According to r2SCAN+rVV10, the (100) surface of cubic K3Sb (space group Fm-3m) (ending in half a plane of K over KSb) has a surface energy of 0.42 J/m2.

At the r²SCAN level, the v$_{C}$ defect in 4H-SiC (space group P6$_3$mc, #186) shows a transition level above valence band (+2/+1) of 1.21 eV, a transition level above valence band (+1/0) of 1.45 eV, a transition level above valence band (0/-1) of 2.23 eV and a transition level above valence band (-1/-2) of 2.35 eV.